Computed values

A surface Zn atom (bonded to 4 O, and to F of the adsorbate; 1.1 Å below the adsorbate-free surface's top heavy atom) beside reacted ClF3 (split into ClF2 (on O and Zn) and F (on Zn)) on hydroxylated wurtzite ZnO(0001), with 5.6 bridging OH per nm² (coverage 0.92 per nm²) was studied in r2SCAN ΔSCF on r2SCAN+rVV10 geometries (remark: its lab check passed, but had no case like this; the slab has an unscreened polarization field; the slab's own field lowers the top's lines by roughly 0.2 eV against the substrate's; its calibration, in a metal, may not carry over; other products may be lower), where its Zn 2p3/2 BE (vs. E_vac of the adsorbate-free surface, one-point calibration to experiment) equals 1024.29 eV.